{"compound": "amorphous InGaZnO₄ quenched at 270 K/ps", "system": "O atom (bonded to 1 In and 2 Ga; 3.34 Å from the defect) at an O vacancy holding one H (charge +1; as H on metal; the missing O was bonded to 2 In and 2 Ga; nearest metals Ga at 1.8 Å, In at 2.1 Å, Ga at 2.3 Å, In at 2.5 Å and In at 3.6 Å)", "method": "LAK on r2SCAN geometries", "remark": "such values missed their lab check; a learned potential made the glass", "C_Q(¹⁷O) [MHz]": 5.40}